Calculated properties

At the ωB97M-V//PBE0-D3(BJ) level, the gas-phase reaction HfEt4 → HfEt3 + Et (remark: not checked against measurements) shows an enthalpy of bond dissociation at 298 K of 320.5 kJ mol⁻¹, a ΔG_r at 298 K and 1 bar of 267 kJ mol⁻¹, a ΔG_r at 500 K and 1 bar of 229 kJ mol⁻¹ and a ΔG_r at 700 K and 1 bar of 192 kJ mol⁻¹.
According to optB88-vdW//rev-vdW-DF2, HCHO surface species on a NiSi₂(111) slab with silicon termination (remark: the same calculation in rev-vdW-DF2 missed its lab check) has a binding energy to the surface (negative if bound) of -1.53 eV and a formation energy E_f with respect to gaseous CH₄, H₂O and H₂ of 0.74 eV.